Calculated properties

1. rhombohedral Ca-Pd-Au compound CaPd<sub>2</sub>Au (space group R-3m): r²SCAN V<sub>zz</sub>(Pd) -8.73 ×10²¹ V/m², η of the EFG at Pd 0.77, magnitude of C<sub>Q</sub>(Pd) 139 MHz, highest nuclear quadrupole resonance frequency of palladium 38.3 MHz
2. tetragonal Ti-Rh-Pt-Sn compound TiRhPtSn (space group I-4m2): r²SCAN V<sub>zz</sub>(Sn) 8.75 ×10²¹ V/m², η of the EFG at Sn 0.00
3. triclinic C<sub>14</sub>H<sub>24</sub>N<sub>6</sub>Rb<sub>2</sub> (space group P-1): r²SCAN+rVV10 V<sub>zz</sub>(Rb) 4.03 ×10²¹ V/m², η of the EFG at Rb 0.54, magnitude of C<sub>Q</sub>(Rb) 13.0 MHz, highest nuclear quadrupole resonance frequency of rubidium 6.81 MHz
4. triclinic C<sub>4</sub>H<sub>8</sub>AgBF<sub>4</sub>S<sub>2</sub> (space group P-1): r²SCAN+rVV10 V<sub>zz</sub>(Ag) -17.5 ×10²¹ V/m², η of the EFG at Ag 0.16, V<sub>zz</sub>(B) -0.23 ×10²¹ V/m², η of the EFG at B 0.65, magnitude of C<sub>Q</sub>(B) 0.229 MHz, highest nuclear quadrupole resonance frequency of boron 0.122 MHz
5. orthorhombic V-Mo-Co compound V<sub>6</sub>Mo<sub>5</sub>Co (space group Immm): r²SCAN V<sub>zz</sub>(Co) 0.55 ×10²¹ V/m², η of the EFG at Co 0.10, magnitude of C<sub>Q</sub>(Co) 5.55 MHz, highest nuclear quadrupole resonance frequency of cobalt 1.19 MHz
6. monoclinic KLi<sub>3</sub>Np<sub>2</sub>S<sub>6</sub> (potassium lithium neptunium sulfide) (space group C2/m): r²SCAN V<sub>zz</sub>(K) -1.94 ×10²¹ V/m², η of the EFG at K 0.01, magnitude of C<sub>Q</sub>(K) 2.83 MHz, highest nuclear quadrupole resonance frequency of potassium 1.41 MHz
7. monoclinic Cm<sub>5</sub>Ru<sub>2</sub>O<sub>12</sub> (space group C2/m): r²SCAN V<sub>zz</sub>(Ru) -2.50 ×10²¹ V/m², η of the EFG at Ru 0.83, magnitude of C<sub>Q</sub>(Ru) 27.8 MHz, highest nuclear quadrupole resonance frequency of ruthenium 7.57 MHz
8. LiBaRh2As2 (space group P-3m1): r²SCAN V<sub>zz</sub>(Li) 0.13 ×10²¹ V/m², η of the EFG at Li 0.00, magnitude of C<sub>Q</sub>(Li) 0.123 MHz, highest nuclear quadrupole resonance frequency of lithium 0.061 MHz, V<sub>zz</sub>(Ba) -5.56 ×10²¹ V/m², η of the EFG at Ba 0.00
9. Sn5TeS4 (space group C2/m): r²SCAN+rVV10 V<sub>zz</sub>(Te) -11.1 ×10²¹ V/m², η of the EFG at Te 0.44
10. rhombohedral TiSnSe<sub>2</sub> (titanium tin selenide) (space group R-3m): r²SCAN V<sub>zz</sub>(Ti) -3.19 ×10²¹ V/m², η of the EFG at Ti 0.00, magnitude of C<sub>Q</sub>(Ti) 19.1 MHz, highest nuclear quadrupole resonance frequency of titanium 4.08 MHz, V<sub>zz</sub>(Sn) 14.7 ×10²¹ V/m², η of the EFG at Sn 0.00
11. monoclinic In<sub>6</sub>I<sub>5</sub>Cl (space group C2/m): r²SCAN+rVV10 V<sub>zz</sub>(Cl) -2.55 ×10²¹ V/m², η of the EFG at Cl 0.71, magnitude of C<sub>Q</sub>(Cl) 5.04 MHz, highest nuclear quadrupole resonance frequency of chlorine 2.72 MHz
12. orthorhombic Rb<sub>3</sub>In<sub>2</sub>Sb<sub>3</sub> (rubidium indium antimonide) (space group Cmcm): r²SCAN+rVV10 V<sub>zz</sub>(In) 2.96 ×10²¹ V/m², η of the EFG at In 0.37, magnitude of C<sub>Q</sub>(In) 55.3 MHz, highest nuclear quadrupole resonance frequency of indium 9.11 MHz
13. triclinic CsPaH<sub>2</sub>Br<sub>8</sub> (space group P-1): r²SCAN+rVV10 V<sub>zz</sub>(H) 1.74 ×10²¹ V/m², η of the EFG at H 0.01, magnitude of C<sub>Q</sub>(H) 0.120 MHz, highest nuclear quadrupole resonance frequency of hydrogen 0.090 MHz
14. tetragonal Y-Mg-Zn compound YMg<sub>2</sub>Zn<sub>2</sub> (space group I4/mmm): r²SCAN V<sub>zz</sub>(Y) 4.23 ×10²¹ V/m², η of the EFG at Y 0.00, V<sub>zz</sub>(Mg) -0.84 ×10²¹ V/m², η of the EFG at Mg 0.00, magnitude of C<sub>Q</sub>(Mg) 4.03 MHz, highest nuclear quadrupole resonance frequency of magnesium 1.21 MHz
15. trigonal Rb<sub>3</sub>LiTl<sub>2</sub>F<sub>9</sub> (rubidium lithium thallium fluoride) (space group P-3m1): r²SCAN V<sub>zz</sub>(Li) -0.01 ×10²¹ V/m², V<sub>zz</sub>(Tl) -0.12 ×10²¹ V/m², η of the EFG at Tl 0.00
16. Zn2NiAsO6 (space group C2/c): r²SCAN+U V<sub>zz</sub>(Zn) -2.91 ×10²¹ V/m², η of the EFG at Zn 0.31, magnitude of C<sub>Q</sub>(Zn) 8.57 MHz, highest nuclear quadrupole resonance frequency of zinc 2.52 MHz, V<sub>zz</sub>(Ni) -3.96 ×10²¹ V/m², η of the EFG at Ni 0.13
17. tetragonal MoFe<sub>2</sub>ZnN (molybdenum iron zinc nitride) (space group P4/mmm): r²SCAN V<sub>zz</sub>(Mo) -12.5 ×10²¹ V/m², η of the EFG at Mo 0.00, magnitude of C<sub>Q</sub>(Mo) 6.64 MHz, highest nuclear quadrupole resonance frequency of molybdenum 1.99 MHz, V<sub>zz</sub>(Fe) 5.83 ×10²¹ V/m², η of the EFG at Fe 0.50
18. LaCoRhP2 (space group I-4m2): r²SCAN V<sub>zz</sub>(La) -1.31 ×10²¹ V/m², η of the EFG at La 0.06, magnitude of C<sub>Q</sub>(La) 6.50 MHz, highest nuclear quadrupole resonance frequency of lanthanum 1.39 MHz, V<sub>zz</sub>(Co) 0.54 ×10²¹ V/m², η of the EFG at Co 0.03
19. monazite-type lanthanum arsenate: r²SCAN V<sub>zz</sub>(La) 11.9 ×10²¹ V/m², η of the EFG at La 0.41, magnitude of C<sub>Q</sub>(La) 59.1 MHz, highest nuclear quadrupole resonance frequency of lanthanum 12.4 MHz, V<sub>zz</sub>(As) -3.53 ×10²¹ V/m², η of the EFG at As 0.45
20. monoclinic bismuth scandate: r²SCAN V<sub>zz</sub>(Bi) -45.5 ×10²¹ V/m², η of the EFG at Bi 0.34, magnitude of C<sub>Q</sub>(Bi) 464 MHz, highest nuclear quadrupole resonance frequency of bismuth 76.6 MHz
21. tetragonal Ag<sub>6</sub>SiO<sub>4</sub>(SeO<sub>4</sub>) (space group I4<sub>1</sub>/amd): r²SCAN V<sub>zz</sub>(Si) -0.06 ×10²¹ V/m², η of the EFG at Si 0.00, V<sub>zz</sub>(Se) 0.93 ×10²¹ V/m², η of the EFG at Se 0.00
22. monoclinic KCdBr<sub>2</sub>Cl (space group P2<sub>1</sub>/m): r²SCAN+rVV10 V<sub>zz</sub>(K) -1.29 ×10²¹ V/m², η of the EFG at K 0.71, magnitude of C<sub>Q</sub>(K) 1.89 MHz, highest nuclear quadrupole resonance frequency of potassium 1.02 MHz, V<sub>zz</sub>(Cd) -5.98 ×10²¹ V/m², η of the EFG at Cd 0.60
23. tetragonal ordered Ni<sub>7</sub>Ga<sub>0.5</sub>Al<sub>0.5</sub> (space group P4/mmm): r²SCAN V<sub>zz</sub>(Ga) -0.21 ×10²¹ V/m², η of the EFG at Ga 0.00, magnitude of C<sub>Q</sub>(Ga) 0.875 MHz, highest nuclear quadrupole resonance frequency of gallium 0.437 MHz, V<sub>zz</sub>(Al) -0.14 ×10²¹ V/m², η of the EFG at Al 0.00
24. hexagonal Lu-Ni-Al compound LuNi<sub>2</sub>Al<sub>3</sub> (space group P6/mmm): r²SCAN V<sub>zz</sub>(Ni) -1.09 ×10²¹ V/m², η of the EFG at Ni 0.61, magnitude of C<sub>Q</sub>(Ni) 4.28 MHz, highest nuclear quadrupole resonance frequency of nickel 2.27 MHz